Simulation summary

K$_{3}$Rb$_{3}$OTe$_{2}$ (space group Fmm2, #42) by WC (remark: doubtful: it includes the strain energy of another functional's geometry) → energy of mixing from Rb6OTe2 and K6OTe2 in the Fm-3m structure 3.106 meV/atom